DFT results

Compound & Case & Theory & Remark & Result \\
\hline
Mo4 cluster adsorbed on clean AlN(10-10) & minimum-energy configuration found, non-reacted with the surface & PBEsol & the same calculation in r2SCAN+rVV10 missed its lab check; the flat form isn't level & energy released per atom when isolated adatoms aggregate into the cluster (positive if exothermic) 1.87 eV; E_(N−1) + E$_{1}$ − E$_{N}$ (adsorbed clusters and isolated adatom) 2.38 eV; formation energy per atom relative to the bulk metal 2.31 eV; per-atom atomization energy of the supported cluster, to free atoms and the bare surface 4.81 eV; energy cost of dividing into two surface-bound clusters with 2 and 2 atoms 1.73 eV \\
amorphous HfO$_{2}$ with 6.7 OH/nm² & reaction MoO2Cl2 → MoO2Cl* + Cl* at a full inhibitor layer of butanethiol (bound by BuSH + OH* → C4H9S* + H2O; 3.3 per nm²), in-plane cell area 1.19 nm² & HSE06-D3(BJ)//r2SCAN+rVV10 & not checked against measurements; one patch of a glass that a learned potential made & reaction energy before product desorption, relative to the separated reactants -0.89 eV \\